{"formula": "vacuum-separated Hf0.5Zr0.5O2 (111) slab containing 5 cation planes and constructed from the non-centrosymmetric orthorhombic structure (space group Pca2_1)", "case": "polar axis c, Hf and Zr in alternate planes, with 3 H2O taken up on each face per 45 Å² cell", "xc": "r2SCAN on r2SCAN+rVV10 geometries", "remark": "not checked against measurements; includes the effect of the field from its faces' net charge", "excess energy per surface area (mean of both faces, relative to the crystal and free H2O at 0 K) [J/m²]": 0.049, "energy relative to the bulk monoclinic (P21/c) phase and free H2O at 0 K [meV per cation]": 68.4}
{"formula": "a free-standing (111) film of 5 cation layers cut from cubic (Fm-3m) HfO2", "case": "with 2 H2O taken up on each face per 44 Å² cell", "xc": "one-shot HSE06 on r2SCAN+rVV10 orbitals and geometries", "remark": "not checked against measurements; the film left that phase as it relaxed, and what it became depends on the search", "excess energy per surface area (mean of both faces, relative to the crystal and free H2O at 0 K) [J/m²]": -0.112, "energy relative to the bulk monoclinic (P21/c) phase and free H2O at 0 K [meV per cation]": 207.3}
{"formula": "vacuum-separated ZrO2 (111) slab containing 3 cation planes and constructed from the non-centrosymmetric orthorhombic structure (space group Pca2_1)", "case": "polar axis c, in-plane lattice relaxed, with areas as cut, bare, faces named by its polarization as cut", "xc": "r2SCAN on r2SCAN+rVV10 geometries", "remark": "not checked against measurements; the film left that phase as it relaxed, and what it became depends on the search", "excess energy per surface area (mean of both faces, relative to the crystal) [J/m²]": 1.056, "energy relative to the bulk monoclinic (P21/c) phase [meV per cation]": 552.6, "vacuum level at the polarization's positive face minus that at its negative face [eV]": 0.00}